Simulation summary

TPSSh predicts that AlGaB2As4 [Imm2] (remark: doubtful: it includes the strain energy of another functional's geometry) has an energy relative to the Amm2 ordering of 30.90 meV per atom. evGW0@r2SCAN predicts that Mg3Al3Si2TaO14 [P321] has a theoretical energy gap of 7.44 eV. HSEsol predicts that Re2NbS3Se3 [P3m1] has a theoretical energy gap of 0.00 eV. r²SCAN gives Zn2BeMg3S6 [Cm] an orientationally averaged effective hole mass (harmonic average) of 0.782 mₑ. PET-OMat-S (machine-learned potential) gives Ti2MnPd2CoAl2 [P-4m2] a compression modulus of 158 GPa. PET-OMAD-S (machine-learned potential) predicts that ZrLi4S4 [I-42m] has a compression modulus of 25 GPa. r²SCAN predicts that BiSc3Te2 [Immm] has a mean atomic volume of 26.1 Å³ per atom. HSE06 predicts that Hf2CAs [P63/mmc] (on the lattice of Hf2CSb) has an elastic constant C33 of 126.2 GPa, an elastic constant C44 of 76.51 GPa, a Hill-averaged Poisson ratio of 0.293, a v_L (polycrystal) of 4.048 km/s, an isotropic aggregate V_S of 2.191 km/s and a θ_D from the mean sound velocity of 281.6 K. PET-OMat-S (machine-learned potential) gives V6Fe7 [R-3m] an elastic constant C44 of 75.31 GPa, a Hill-averaged Poisson ratio of 0.285, a v_L (polycrystal) of 6.188 km/s, an isotropic aggregate V_S of 3.394 km/s and a θ_D from the mean sound velocity of 492.3 K. PBEsol gives Ni7Ge2Si2 [P3m1] (at 3 GPa) a mean atomic volume of 11.5 Å³ per atom. r2SCAN+D3(BJ) gives Al2Ca2Te5 [P-3m1] (+1.6% biaxial strain in the (0001) plane) a mean atomic volume of 33.4 Å³ per atom. r2SCAN50 predicts that Ba4Zn2PNAs2 [Pm] (remark: doubtful: the step to a band edge, which was taken from another method's bands, may not hold here) has a theoretical energy gap of 3.37 eV.